Calculated properties

gaseous SiF3(OtBu), name: (tert-butoxy)trifluorosilane by ωB97M-V without VV10//ωB97X-D3(BJ) (remark: not checked against measurements) → mean static electronic polarisability 11.1 Å³
α-quartz SiO2(0001) with 9.7 geminal silanols per nm², C atom (in CF2; bonded to 2 F, and to O and Si of the surface) of reacted CF2 (turned into CHF2O (with OH from the slab, on Si)), coverage 0.70 per nm² by r2SCAN+rVV10 (remark: other products may be lower) → minimum bond distance r_min(C–F) 1.37 angstrom, longest C–F bond 1.39 angstrom, bond length between adsorbate C and surface O 1.36 angstrom, bond length between adsorbate C and surface Si 1.91 angstrom, height relative to the topmost heavy atom of the surface before adsorption 0.6 angstrom
zinc-blende InAs (F-43m), Cr on In's site, in the growth that favours it most, with chemical potentials relative to the elements of -0.71 eV for Cr and -0.63 eV for In by r2SCAN+rVV10 with HSE06 band edges (remark: not checked against measurements) → ΔEf(q = +1) with the Fermi energy at the VBM 1.23 eV, ΔEf(q = 0) with the Fermi energy at the VBM 1.46 eV, ΔEf(q = -1) with the Fermi energy at the VBM 2.16 eV, defect formation enthalpy with the Fermi energy at midgap 1.44 eV
Ru_i in amorphous HfAl2O5, charge -1, Fermi level at mid-gap, mean over cells' lowest sites by r2SCAN+rVV10 on r2SCAN geometries (remark: not checked against measurements; a learned potential made the glass; the glass settled further in some cells) → solution energy with respect to elemental bulk Ru 4.46 eV, solution energy relative to an isolated Ru atom -2.21 eV
an isolated pair of neutral Be and Pb atoms, lowest electronic state found, relative to the separate atoms by scalar-relativistic PBE0 (remark: not checked against measurements) → interaction energy at a separation of 0.15 Å 9427.4 eV, interaction energy at a separation of 0.2 Å 5251.2 eV, interaction energy at a separation of 0.25 Å 3262.8 eV, interaction energy at a separation of 0.3 Å 2161.8 eV, interaction energy at a separation of 0.35 Å 1481.1 eV, interaction energy at a separation of 0.4 Å 1043.7 eV
non-crystalline In–Ga–Zn oxide with [In]:[Ga]:[Zn] = 1:2:1, H atom (neighbours Zn at 1.68 Å (which has 4 O), In at 1.82 Å (5 O); nearest O at 2.45 and 2.65 Å) at an O vacancy holding one H (charge 0; as H on metal; the missing O was bonded to 1 In, 1 Ga and 1 Zn; nearest metals In at 2.0 Å, Zn at 2.1 Å, Ga at 2.5 Å, Ga at 3.2 Å and Zn at 3.5 Å) by LAK on r2SCAN geometries (remark: a learned potential made the glass; this form is never the stable one in HSE06) → local s spin magnetization inside the PAW sphere 0.002 electrons
amorphous InGaZnO4 of low density (5.53 g/cm³), O atom (bonded to 1 In and 2 Ga; 2.57 Å from the defect) at an O vacancy holding one H (charge -1; as H on metal; the missing O was bonded to 1 In, 2 Ga and 1 Zn; nearest metals Ga at 1.8 Å, In at 2.5 Å, Ga at 2.5 Å, Zn at 2.7 Å and Zn at 2.9 Å) by r²SCAN (remark: such values missed their lab check; a learned potential made the glass; it may ionize in a larger cell; metals trap two of the electrons, and in HSE06 such forms are almost never as stable as charge +1; includes a lasting rearrangement of the glass) → ¹⁷O quadrupolar coupling constant C_Q 5.84 MHz, asymmetry parameter of the nuclear quadrupole interaction 0.24
(-111) crystal plane of beta-phase ZrF4, as a surface, reaction Zr(CH3)3* + F* → Zr vacancy + ZrF(CH3)3(g) at a top Zr atom (originally bonded to 6 F), 1.80 nm² cell by rev-vdW-DF2//r2SCAN+rVV10 (remark: not checked against measurements) → etch product desorption energy 1.34 eV
unsupported (001) thin film of brookite-phase TiO2 with 6 cation layers, indexed on a 9.2 × 5.4 × 5.1 Å cell, with 7 H2O taken up on each face per 50 Å² cell by r2SCAN+rVV10 (remark: this method missed its lab check) → surface energy γ (mean of both faces, relative to the crystal and free H2O at 0 K) -0.97 J m-2, [E(slab + n H2O) − E(bare slab) − n E(H2O)]/n -1.057 eV
bixbyite indium oxide (Ia-3), P_O defect, charge +1, P relaxed off the site, no free-carrier scattering, 1e20 defects/cm³ by r2SCAN + T-matrix and Boltzmann transport (remark: this method missed its lab check on dopants that give free carriers; the defect's scattering is probably a little low) → lattice thermal conductivity (T = 300 K, boundary mean free path Λb = 20 nm) 3.20 W/(m K), lattice thermal conductivity (T = 300 K, boundary mean free path Λb = 100 nm) 4.90 W/(m K), lattice thermal conductivity (T = 300 K, boundary mean free path Λb = 1000 nm) 7.94 W/(m K)
unpassivated silicon (100) in the p(2×2) tilted-dimer structure, N atom (bonded to 2 C and Zr, and to Si of the surface; one of 2 alike) of intact adsorbed Zr(NMe2)4, coverage 0.85 per nm² by r2SCAN+rVV10 → bonded N–C distance 1.48 angstrom, bonded N–Zr distance 2.38 angstrom, bond length between adsorbate N and surface Si 1.84 angstrom, height relative to the topmost heavy atom of the surface before adsorption 1.4 angstrom
aqueous conversion of [Ru(C6H5O7)(H2O)3] (octahedral, doublet, ligand bound by 1 alcohol O and 2 carboxyl O, protonated at carboxyl O) to [Ru(C6H5O7)(H2O)4] (octahedral, doublet, ligand bound by 1 alcohol O and 1 carboxyl O, protonated at carboxyl O), balanced by liquid water; ligand, in any protonation state: citrate by r2SCAN-D4/SMD//B3LYP-D4 with no outer waters (remark: not checked against measurements) → standard Gibbs free energy change at 25 °C 31.9 kJ/mol
SrTiO3 perovskite, (110) film clamped to the lattice of SrVO3, space group Imma, pseudocubic axes a ≤ b, single domain at 0 K and fixed strain by LDA (remark: the same calculation in r2SCAN+rVV10 missed its lab check; functionals disagree over twofold along one direction; functionals disagree on whether it's polar; omits the quantum motion that keeps real SrTiO3 non-polar) → ⟨εs⟩ 318, static dielectric constant perpendicular to the film 426, static relative permittivity along the a axis 420, static dielectric constant along b 434, c-axis static dielectric constant 101
LuNiGa4 (Cmcm), r2SCAN structure, axes a < c < b by r²SCAN → ballistic-limit conductance per cross-sectional area, current crossing the (111) plane 0.541 ×10¹⁵ S/m²
amorphous In-Ga-Zn oxide (In:Ga:Zn = 2:1:2), O atom (neighbours Ga at 1.84 Å (which has 4 O), Ga at 1.90 Å (5 O), Zn at 1.96 Å (5 O)), defect-free, quenched sample 3 by HSE06 ΔSCF on r2SCAN geometries (remark: not checked against measurements; a learned potential made the glass) → O 1s core-level binding energy shift relative to the O average in the defect-free film -0.17 eV
gaseous CH3CO, name: acetyl radical by B2GP-PLYP-D3(BJ)//ωB97X-D3(BJ) (remark: not checked against measurements) → first vertical ionization energy 8.37 eV, vertical detachment energy of the anion 0.58 eV